Calculations on a Bi substitutional on Si (Bi_Si) in sinoite (Si2N2O) (spin state with total moment 0 μB for defect charge -1 and 1 μB for defect charge -2) with HSE06 (remark: it has rearranged away from the named sites; one charge is never the lowest (negative U)) yield a generalized coordinate change ΔQ, charge states -1/-2 of 6.08 amu^½ Å and a maximum ionic displacement between the -1 and -2 charge states of 0.38 Å.
Calculations on V_O + NH near the interface of a-SiO2 on a-InGaZnO4 (model no. 2) (distance from interface 2 into the amorphous InGaZnO4: 1.3 Å) with HSE06 (remark: one site in one model; one charge is only metastable; the glass itself may hold the carrier; the passivant doesn't stay bonded at the defect; the defect moves or rebonds away from this site; a nearby site is lower; a lower state of another sort isn't counted; includes a wider rearrangement of the stack; an unsure charge correction; this method missed its lab check) yield a Fermi level above the amorphous InGaZnO4 VBM at which charge states +4 and +3 have equal formation energy of 3.34 eV.
With transition-state theory on rev-vdW-DF2//r2SCAN+rVV10, we obtain for the reaction Ga(C2H5)3(g) → Ga(C2H5)2* + C2H5* (dissociative adsorption; Ga(C2H5)2 goes to the In adatom and C2H5 to the In rest atom) at an adatom and the nearest rest atom (bare In and bare In) on clean InN(0001)-(2×2) surface with In adatoms (in-plane supercell area 1.30 nm²) (remark: r2SCAN+rVV10 missed its lab check on barriers; a barrierless path may exist; a lower path may exist) a log10 of the rate coefficient in s⁻¹ for crossing the barrier out of the adsorbed state at 400 °C of 11.4, a log10 of the rate coefficient in s⁻¹ for crossing the barrier out of the adsorbed state at 550 °C of 11.7 and a log10 of the rate coefficient in s⁻¹ for crossing the barrier out of the adsorbed state at 700 °C of 11.9.
With rev-vdW-DF2, we obtain for HCO(ads) on Ir(111) with an initial acetylacetonate coverage of 3.1 per nm² (1.61 nm² cell, acac: acetylacetonate) (remark: the layer rearranges into a lower form than its reference; the layer has a lower arrangement that the search missed; the search may have missed a lower arrangement of the layer) a nearest-neighbour C_ads–Ir_surf distance of 1.94 Å, a nearest-neighbour O_ads–Ir_surf distance of 2.16 Å, an intra-adsorbate C–H bond length of 1.11 Å and an intra-adsorbate C–O bond length of 1.27 Å.
With PBEsol on HSE06 geometries, we obtain for a N–Y defect pair (N_i–Y_Al) in w-AlN (charge 0, spin 1/2, about Cs symmetry, nucleus: Al with 4 N at 1.85 to 1.90 Å, 4.41 Å from the atom with the most spin, mean of 2 alike) a quadrupole coupling constant CQ(²⁷Al) of 2.66 MHz and a ∫(ρ↑ − ρ↓) dV over the atom's Voronoi cell of 0.002 electrons.
Calculations on a Zn atom (bonded to 4 O; 2.47 Å from the defect) at interstitial H (charge +1; as a hydroxyl; nearest metals Zn at 2.4 Å, Zn at 2.5 Å, Zn at 2.5 Å, In at 2.6 Å and In at 2.7 Å) in amorphous 5:1:3 indium-gallium-zinc oxide with r2SCAN (remark: not checked against measurements; a learned potential made the glass; the structure isn't a minimum in HSE06; includes a lasting rearrangement of the glass; without the cell's charged background, about 0.2 eV higher per unit of positive charge; with the core hole its sign may differ) yield an initial-state Zn 1s core-level shift (CLS) from the mean Zn binding energy in the defect-free film of -0.07 eV and an initial-state ΔBE(Zn 1s) vs. the same atom without the defect of 0.04 eV.
With HSE06, we obtain for a vacancy–S defect pair (V_As–S_As) in zinc-blende GaAs (spin state with total moment 0 μB for defect charge 0 and 1 μB for defect charge -1) (remark: the same atoms are lower as another defect; it has rearranged away from the named sites; one vibration describes it poorly; such barriers missed their lab check, and real ones can be far lower) an Eb,n (classical, CC diagram, q = 0 before capture) of 0.10 eV, a Marcus barrier height for electron trapping at the defect with charge 0 of 0.01 eV and an Eb (Marcus), hole capture, q = -1 of 0.02 eV.
Calculations on the band of the bend of OH bonded to Al (mixed with the Al-O stretch of OH bonded to Al; motion of the slab's own bonds; the higher in wavenumber of 2 such; one mode per cell) at the reacting site before the step O-H* + HfCl4 → O-HfCl3* + HCl on amorphous Al2O3 surface with 7.2 OH groups per nm² (1.1 nm² per periodic cell) with r2SCAN+rVV10 (remark: such values missed their lab check in r2SCAN+rVV10; one small patch, and a learned potential made the glass; other bonds also changed, which the equation doesn't show) yield a harmonic vibrational wavenumber ν̃ of 743 cm⁻¹.
Calculations on the reaction H(g) + SiH2Cl* → SiH2* + HCl(g) (abstraction by a radical) at a surface Si atom on otherwise H-covered 3C-SiC(001)-2×1 (a neighbouring Si bears H, 1.52 nm² cell) with ωB97M-V//r2SCAN+rVV10 (remark: not checked against measurements) yield an adsorption energy before reaction, E(adsorbed) − E(separated) of 0.03 eV, an E(separated products) − E(separated reactants) of 0.20 eV, a product-complex energy relative to the separated reactants (products adsorbed, not yet desorbed) of 0.05 eV and an energy cost of desorbing the gaseous product from the surface of 0.14 eV.
With LAK with a full core hole on r2SCAN geometries, we obtain for an O atom (neighbours Ga at 1.85 Å (which has 4 O), Ga at 1.85 Å (4 O), Ga at 1.97 Å (5 O); 2.5 Å from the defect) at an O vacancy (charge 0; the missing O was bonded to 3 Ga; nearest metals Ga at 1.5 Å, Ga at 2.0 Å, Ga at 2.1 Å, In at 3.5 Å and Ga at 3.7 Å) in amorphous In-Ga oxide (In:Ga = 1:5) (remark: such values missed their lab check; a learned potential made the glass) an O K-edge XAS onset shift vs. the same atom in the defect-free structure of 0.01 eV and an O K-edge absorption centroid shift relative to the same atom without the defect of -0.07 eV.
With optB86b-vdW on r2SCAN geometries, we obtain for a Ge substitutional on Si (Ge_Si) in WSi2 in I4/mmm, #139 (remark: not checked against measurements; may not be converged with the cell's size) a solution energy of Ge relative to bulk Ge and bulk Si of 0.69 eV.
With ωB97M-V/SMD//B3LYP-D4, we obtain for H3PO4 attack on a Si(OSiH3)(OH)2-OSiH3 cluster representing SiO2 with Si–O bond rupture in aqueous medium (with 1 more explicit water and 1 M etchant, adduct-forming associative path) (remark: this method missed its lab check) a Gibbs free energy of the reactant complex relative to the separated reactants at 25 °C of 17.4 kJ/mol, a first transition-state free energy referenced to the reactants at infinite separation (silicon–oxygen bond formation, 25 °C) of 47.8 kJ/mol, a free-energy difference at 25 °C (first intermediate, an adduct, minus separated reactants) of 42.2 kJ/mol, a relative free energy of the second transition structure (H transfer) at 25 °C, with the sum of the isolated reactants set to zero of 82.0 kJ/mol, a relative free energy at 25 °C of the adduct formed as the second intermediate, with the sum of the isolated reactants set to zero of 59.3 kJ/mol and a TS3 free energy vs. free reactants (Si-O bond rupture, 25 °C) of 59.7 kJ/mol.
With LAK on r2SCAN geometries, we obtain for an O atom (bonded to 2 Ga and 1 Zn; 3.72 Å from the defect) at an O vacancy (charge +2; the missing O was bonded to 1 Ga and 2 Zn; nearest metals Zn at 2.5 Å, Zn at 2.5 Å, Ga at 2.8 Å, Ga at 3.1 Å and Ga at 3.4 Å) in amorphous Ga-Zn oxide (Ga:Zn = 1:1) (remark: such values missed their lab check; a learned potential made the glass; includes a lasting rearrangement of the glass) a ¹⁷O quadrupolar coupling constant C_Q of 5.09 MHz.
Calculations on the reaction Si-O + NH3 → Si-NH2 + H-O of one molecule with one Si-O bond in amorphous ZrSiO4 network (for cleavage of one typical Si–O bond of length 1.64 Å, Si center bound to 4 O, departing O bound to 1 Si and 2 Zr, angles at O of 113° and 132° to the bond) with rev-vdW-DF2 on r2SCAN+rVV10 geometries (remark: barely checked against measurements; a learned potential made the glass; other bonds change too; probably about 0.2 eV too low, to judge by coupled cluster on molecules; the search is unsure in glasses with a metal) yield a ΔE‡ (relative to the separated gas molecule and glass) of 2.13 eV.
With r2SCAN, we obtain for AlAs in F-43m, #216 ([111] tensile test at a constant confining pressure of 4 GPa, other stresses relaxed, stress and strain measured from the hydrostatically compressed state) a d_min(Al–As) at peak stress (neighbor pairs of the unstrained lattice) of 2.44 Å and a longest Al-As distance at maximum stress among pairs that are neighbours in the undeformed lattice of 2.86 Å.
With r2SCAN+rVV10//rev-vdW-DF2, we obtain for the reaction Sc(cyclo[C(CH2)CHCHCHCH])(MeCp)* → Sc(MeCp)* + cyclo[C(CH2)CHCHCHCH]* on Sc/Si-terminated ScSi(010) (axes c < a < b) (remark: the same calculation in rev-vdW-DF2 missed its lab check; DFT didn't follow the whole path) an activation energy (Ea) relative to the adsorbed reactant state of 1.72 eV.
With transition-state theory on r2SCAN+rVV10, we obtain for a single Fe adatom at a close-packed step on the W(110) surface (remark: this method missed its lab check on barriers; the slab's magnetism may be an artefact) a hop-over (roll-over) step-descent rate per path at 25 °C of 3e-06 s⁻¹, a hop-over (roll-over) step-descent rate per path at 100 °C of 0.012 s⁻¹, a hop-over (roll-over) step-descent rate per path at 250 °C of 170 s⁻¹ and a hop-over (roll-over) step-descent rate per path at 400 °C of 33000 s⁻¹.
Calculations on formation of the Fe(CO)2(PF3)⁻ product ion from gas-phase Fe(CO)3(PF3)⁻ by CO loss with ωB97M-V//ωB97X-D3(BJ) (remark: not checked against measurements; the double hybrid and the other functionals disagree; a ground state's spin is unsure) yield a dissociation energy D_0 of 1.95 eV.
Calculations on Al-substituted α-Ga2O3 (R-3c) ([Al] = 1.3×10²¹ cm⁻³, 3.12% of Ga sites) (neutral dopants in a periodic supercell, undoped r2SCAN lattice parameters, without SOC) with TASK on r2SCAN geometries (remark: not checked against measurements) yield a free-carrier-to-dopant ratio n_free/N_dop (carriers in host bands) of 0.00.
Calculations on the gas-phase conversion of BCl3 to BBrCl2 via protonolysis by HBr with release of HCl with PBE0-D3(BJ)//ωB97X-D3(BJ) (remark: the same calculation in ωB97M-V missed its lab check on activation energies) yield an enthalpy of the singlet transition state relative to the separated reactants at 298 K of 76.2 kJ/mol.
Calculations on I elimination from adsorbed SiH2I2 to adsorbed SiH2I on Si-terminated IrSi(011) (lattice axes b < a < c) carrying 5.1 F/nm² (slab cell with a surface area of 1.57 nm²) with optB88-vdW//rev-vdW-DF2 (remark: the same calculation in rev-vdW-DF2 missed its lab check on clean surfaces' barriers; it may split as it lands) yield an activation energy (Ea) relative to the adsorbed reactant state of 0.64 eV.
Calculations on a Hf–Al defect pair (Hf_La–Al_La) in hexagonal La2O3 in P-3m1, #164 (charge +1, atom: Al with 4 O at 1.77 to 1.81 Å, part of the defect) with r2SCAN ΔSCF (remark: such values missed their lab check, which had only other elements) yield an Al 2p core-level binding energy shift relative to substitutional Al on the La site in charge state 0 of 0.02 eV, an initial-state term of ΔEB(Al 2p) (reference: Al on the La site, defect charge 0) of 0.00 eV and a final-state contribution to the Al 2p core-level shift relative to Al on the La site in charge state 0 of 0.02 eV.
With optB88-vdW//rev-vdW-DF2, we obtain for the reaction SiH3CH3* → SiH2CH3* + H* on Si-terminated MnP-type RhSi(011) (axes b < a < c) precovered with 4.4 PF3 per nm² (slab cell with a surface area of 1.58 nm²) (remark: the same calculation in rev-vdW-DF2 missed its lab check on clean surfaces' barriers; it binds differently on the clean surface) a transition-state destabilisation relative to the clean surface, both energies referenced to the gas (positive = less stable) of 0.26 eV.
Calculations on a vacancy–Be defect pair (V_C–Be_C) in C in Fd-3m, #227 (spin state with total moment 2 μB for defect charge -2 and 1 μB for defect charge -3) with DD-r2SCAN (remark: an unsure charge correction; such values missed their lab check) yield a photoluminescence linewidth at 0 K for recombination of a conduction-band electron with the defect in charge state -2 of 0.24 eV and a luminescence band width at 0 K for capture of a hole by the defect with charge -3 of 0.22 eV.
Calculations on an O atom (bonded to 2 Si at 1.62 to 1.66 Å with an angle of 130°; 3.3 Å from the defect's centre; 0.8 Å into the amorphous SiO2 from the interface) at a Si dangling bond (backed by three Si) (charge 0; spin moment 1 μB; 0.9 Å into the Si from the interface) in a stack of Si(001)–SiO2 interface subjected to a biaxial compression of 1.5% with r2SCAN ΔSCF on HSE06 geometries (remark: atoms' shifts narrowly missed their lab check; one small model of the interface; the mean of any spin-split line) yield an oxygen 1s binding energy minus its average over the interior of the amorphous SiO2 lacking the defect of -1.16 eV.
With RPBE, we obtain for Ta-vacancy-assisted migration of Ta-site Au in cubic TaC (path: the lowest for long-range travel) (remark: a rival form or path lies close; not checked against measurements) a ΔP_min, lowest principal value of the transition-state elastic dipole tensor less the orientational average of the ground-state one (P > 0 for expansion) of 2.8 eV, a middle eigenvalue of ΔP = P_saddle − ⟨P_ground state⟩, with ⟨ ⟩ the average over orientations (positive for lattice expansion) of 5.5 eV and a largest principal value of the saddle-point elastic dipole tensor relative to the orientationally averaged ground-state dipole tensor (positive for lattice expansion) of 11.7 eV.
With HSE06, we obtain for a Co substitutional on Hf (Co_Hf) in ordered Hf0.5Zr0.5O2 in Pc, #7 (polar orthorhombic, Hf–Zr ordered on alternate (001) planes, defect charge +1, spin 1, roughly C1-symmetric) (remark: a lower, rearranged state exists; the ground state is unsure) a combined contribution of all cobalt atoms to the net spin magnetisation of 1.15 electrons, a combined contribution of all hafnium atoms to the net spin magnetisation of 0.00 electrons, a combined contribution of all oxygen atoms to the net spin magnetisation of 0.86 electrons and a combined contribution of all zirconium atoms to the net spin magnetisation of 0.00 electrons.
Calculations on randomly located carbon interstitial defects (C_i) in CoSi2 in Fm-3m, #225 (12.1 per 100 lattice sites, begun on the site that a DFT search chose, begun with parallel moments) with r2SCAN on PBEsol geometries (remark: the interstitials may not be on their most stable site; many defects may have changed form on relaxing; some light atoms bonded to each other; not fully relaxed; this functional tends to overestimate metals' moments) yield an energy shift per interstitial if initialised instead on the learned-potential site of 0.21 eV and a ΔE per interstitial, if relaxed instead from a start near Co sites with those atoms pushed between the sites of 0.41 eV.
Calculations on Co at the Σ7(321)[-111] symmetric tilt GB in fcc Cu (substitutional at Cu site, 1.05 solute atoms/nm²) with r2SCAN + Landauer transport (remark: this method missed its lab check on pure metals' clean boundaries; the solute hardly binds there; the solute's site lies off the boundary plane; the functionals differ widely on the added resistance; what a magnetic solute adds depends strongly on the functional; may not be converged) yield a spin-up specific resistance of 0.326 fΩ m² and a spin-down specific resistance of 0.418 fΩ m².
With transition-state theory with Eckart tunneling on CCSD(T)//ωB97X-D3(BJ), we obtain for the gas-phase protolysis InCp + HBr → InBr + CpH (remark: the same calculation in ωB97M-V missed its lab check on rates; its basis overbinds saddles with such heavy atoms, so the barrier is probably too low) a log10 of the bimolecular rate constant in cm³/(molecule·s) at 100 °C (high-pressure limit) of -18.2, a log10 of the bimolecular rate constant in cm³/(molecule·s) at 200 °C (high-pressure limit) of -17.1, a log10 of the bimolecular rate constant in cm³/(molecule·s) at 300 °C (high-pressure limit) of -16.3 and a log10 of the bimolecular rate constant in cm³/(molecule·s) at 400 °C (high-pressure limit) of -15.7.
Calculations on an O vacancy holding one H (charge 0; with one electron trapped on metals) in amorphous 1:3:2 indium-gallium-zinc oxide with LAK on r2SCAN geometries (remark: not checked against measurements; a learned potential made the glass; such forms are almost never the stable ones; some sites may ionize in a larger cell; some sites have a separate and much higher structure than the next lower charge's) yield a square root of the second central moment of the full In, Ga and H EPR hyperfine pattern (mean over 23 sites) of 174.6 mT, a narrowest overall EPR linewidth (standard deviation) from In, Ga and H hyperfine interactions across 23 sites of 24.6 mT, an rms width of the whole ESR spectrum from In, Ga and H hyperfine splittings (largest of 23 sites) of 694.5 mT and a standard deviation (1σ) across 23 sites of the overall rms ESR linewidth from In, Ga and H hyperfine coupling of 164.9 mT.
Calculations on Ru(dmbd)(CO)3 adsorbed on Al-terminated RuAl(100) precovered with 22.3 Ru per nm² (1.61 nm² cell, dmbd: 2,3-dimethylbutadiene) with r2SCAN+rVV10//rev-vdW-DF2 (remark: the same calculation in rev-vdW-DF2 missed its lab check on clean surfaces; may include the slab's own magnetism; an adsorbed state may be short-lived; it may split as it lands; the search may have missed a lower arrangement of the layer; it binds differently on the clean surface) yield a change in adsorption energy relative to the clean surface (positive = weaker binding) of -4.26 eV.